Calculations on SnHgK2Se4 [I-42m] with HSEsol yield a calculated minimum direct band gap of 2.46 eV, a calculated energy gap including spin-orbit interaction of 2.32 eV, a density of 5.30 g/cm³ and a decomposition energy ΔE_d (compound minus competing phases) of -15 meV atom⁻¹. When SnHgK2Se4 (tetragonal) is measured, the band gap is 2.01 eV and the density is 5.256 g/cm³ (calculated from X-ray cell).
Calculations on Sc4GeTe4 [C2/m] with r2SCAN+rVV10 yield a r2SCAN full-QHA average linear CTE at 300 K of 12.8 ppm/K, a degree of cancellation of the positive thermal expansivity contribution by negative-γ phonon modes at T = 300 K (r2SCAN meta-GGA) of 0.00 %, a r2SCAN linear thermal expansion coefficient (LTEC) along the direction of maximum expansion at 300 K of 12.7 ppm/K, a lowest linear thermal expansion coefficient in any direction at 300 K (r2SCAN) of 11.2 ppm/K and a coefficient of linear thermal expansion α along the lowest-expansion axis (300 K, vdW-corrected r²SCAN) of 11.2 ppm/K.
Calculations on CaZn2P2O8 [P-1] with DFT (r2SCAN) yield a highest principal lattice thermal conductivity (LTC) at 300 K from an r2SCAN phonon BTE calculation of 2.54 W/(m·K).
Calculations on IrSnCuS4 [P4_122] (temperature: 300) with r2SCAN+rVV10 yield a c-axis lattice thermal conductivity at 300 K from the Boltzmann transport equation with r2SCAN of 8.78 W/(m·K).
With DFT (r2SCAN), we obtain for a (112)-oriented surface of SnZn2S4 [I-4] a surface formation energy of 0.6 J/m².
With r2SCAN+rVV10, we obtain for In4AsTe3 [I4/mmm] a shear modulus of 25 GPa and an elastic modulus (E) of 65 GPa.
Calculations on MgSrSi [Pnma] with DFT (r2SCAN) yield a density of 3.07 g/cm³, a decomposition energy ΔE_d (compound minus competing phases) of 13 meV atom⁻¹ and an E_coh of 3.19 eV per atom.
With G0W0@r2SCAN, we obtain for Zn3NiMg2 [R-3m] a hot-electron lifetime at 2 eV (G0W0) of 9.6 fs, a single-shot GW inelastic MFP of excited electrons at 2 eV of 7.9 nm, a single-shot GW inelastic MFP of excited electrons at 5 eV of 2.9 nm, a hot-hole lifetime at 2 eV (G0W0) of 5.0 fs and a G0W0 hole inelastic mean free path at 2 eV of 0.7 nm.
With Boltzmann equation in r2SCAN, we obtain for zircon VScO4 a wave-like tunneling fraction of the lattice thermal conductivity at 300 K from the Boltzmann transport equation with r2SCAN of 19.40 %, a ratio of maximum to minimum directional lattice thermal conductivity at 300 K from the Boltzmann transport equation with the r2SCAN functional of 1.04, a lowest principal lattice thermal conductivity at 300 K from the phonon Boltzmann equation with r2SCAN force constants of 3.79 W/(m·K), a mean phonon Γ/ω (r2SCAN, 300 K) of 4.0 % and a lattice thermal conductivity (κ_xx + κ_yy + κ_zz)/3 at 300 K (r2SCAN, BTE) of 3.90 W/(m·K).
Calculations on Bi4As2Se3 [P-3m1] with DFT (r2SCAN) yield a formation energy per atom of -0.2 eV per atom.
Calculations on In3CdCa4 [I4/mmm] with DFT (r2SCAN) yield a density of 4.55 g/cm³, a decomposition energy ΔE_d (compound minus competing phases) of 3 meV atom⁻¹, an E_coh of 2.61 eV per atom and a Fermi-level density of states of 0.50 per eV per atom.
With DFT (r2SCAN), we obtain for HfSiSe [P4/nmm] a density of 8.20 g/cm³, a decomposition energy ΔE_d (compound minus competing phases) of -36 meV atom⁻¹, an E_coh of 5.62 eV per atom and a Fermi-level density of states of 0.17 per eV per atom. Measurements on it find a density of 8.65 g/cm³ (tetragonal, X-ray density).
Calculations on Ag2InAlO4 [P-3m1] with hybrid DFT (HSE06) yield a magnetic moment per atom of 0.0 μB per atom.
Calculations on Ca2HfO4 [Pbam] (temperature: 300, mass of: Ca, mass: 137.0) with Boltzmann equation in r2SCAN, with Ca's mass set to 137 yield a directionally averaged κ_L at 300 K from the r2SCAN phonon BTE with one element's mass altered of 7.93 W/(m·K), a lattice thermal conductivity along the most conductive direction at 300 K (BTE, r2SCAN, atomic mass of one element changed) of 11.19 W/(m·K), a lowest directional κ_L at 300 K (r2SCAN, phonon BTE, mass of one element altered) of 6.25 W/(m·K), a lattice thermal conductivity anisotropy κ_max/κ_min at 300 K with one element's mass changed (BTE, r2SCAN) of 1.79, a r2SCAN BTE isotope-pure κ_ph at T = 300 K, averaged over directions, with one element assigned a different mass of 8.04 W/(m·K) and an average frequency-normalised phonon broadening at 300 K from Boltzmann transport in r2SCAN with a modified mass for one element of 2.19 %.
With hybrid DFT (HSE06), we obtain for HgCu2SiS4 [I-42m] a calculated energy gap of 1.6 eV.
With r2SCAN+rVV10, we obtain for CuNaSe2 [P2_1/c] (temperature: 300) a highest principal lattice thermal conductivity (LTC) at 300 K from an r2SCAN phonon BTE calculation of 1.00 W/(m·K), a mean κ_lat at 300 K with no phonon–isotope scattering (r2SCAN phonon BTE) of 0.81 W/(m·K), a relative weight of four-phonon processes in the scattering of heat-conducting phonons at 300 K (r2SCAN Boltzmann transport) of 16.7 %, a Λ_50 at 300 K (phonon BTE, r2SCAN) of 21.6 nm, a r2SCAN phonon thermal conductivity in the a direction at 300 K from Boltzmann transport theory of 0.52 W/(m·K) and a r2SCAN lattice thermal conductivity κ_L in the b direction at 300 K from the phonon Boltzmann equation of 1.00 W/(m·K).
With Boltzmann equation in r2SCAN+U, we obtain for SnHfO4 [Cmmm] a coherence fraction κ_C/κ_L at 300 K (r2SCAN+U, BTE) of 1.01 %, a r2SCAN+U Boltzmann-transport phonon thermal conductivity anisotropy factor (highest/lowest direction) at T = 300 K of 1.84, a smallest principal value of the lattice thermal conductivity tensor at 300 K from the Boltzmann transport equation with r²SCAN+U of 25.41 W/(m·K), a mean relative phonon linewidth at 300 K (BTE, r2SCAN+U) of 1.04 % and an average lattice thermal conductivity at 300 K (r2SCAN+U) of 33.1 W/(m·K).
With a symmetry test for piezoelectricity, we obtain for FeCa2O3Br [P4/nmm] a largest ratio of the squared effective piezoelectric coefficient e31,f to the absolute permittivity of 0.0 GPa, a hydrostatic piezoelectric coefficient d_h of 0.0 pC/N, a highest piezoelectric charge constant in shear of 0.0 pC/N and a maximum thickness-shear electromechanical coupling coefficient k² of 0.0 %.
Calculations on Al3ZnYLa [R3m] (spin-orbit: if heavy) with phonons alone in r2SCAN, at 300 K yield a ρ_ph(300 K) from r2SCAN with any SOC correction of 40.41 uOhm cm and a r2SCAN electron mean free path at 300 K, including any spin-orbit correction of 4.8 nm.
Calculations on CdGe2As2 [R-3m] with DFT (r2SCAN) yield a ρ_ph(300 K) along the best-conducting direction (r2SCAN, SOC-corrected where applicable) of 19.98 uOhm cm.
Calculations on Fe3Ca3SbSi2O14 [P321] with r2SCAN+U+rVV10 yield a density of 3.99 g/cm³ and a decomposition energy ΔE_d (compound minus competing phases) of 56 meV atom⁻¹.
With r2SCAN+rVV10, we obtain for In2TeS4 [I4/m] a r2SCAN phonon thermal conductivity in the a direction at 300 K from Boltzmann transport theory of 3.97 W/(m·K), a r2SCAN lattice thermal conductivity κ_L in the b direction at 300 K from the phonon Boltzmann equation of 3.97 W/(m·K), a c-axis lattice thermal conductivity at 300 K from the Boltzmann transport equation with r2SCAN of 4.54 W/(m·K), a Λ_50 at 300 K (phonon BTE, r2SCAN) of 49.6 nm, a mean κ_lat at 300 K with no phonon–isotope scattering (r2SCAN phonon BTE) of 4.18 W/(m·K) and a relative weight of four-phonon processes in the scattering of heat-conducting phonons at 300 K (r2SCAN Boltzmann transport) of 9.6 %.
With Boltzmann equation in r2SCAN+U, we obtain for FeNaF3 [Pnma] an average frequency-normalised phonon broadening at 300 K at the r2SCAN+U level of 8.4 %.
Calculations on In2Tm13 [P-1] with r2SCAN+rVV10 (remark: 4f levels left out) yield a calculated energy gap of 0.0 eV.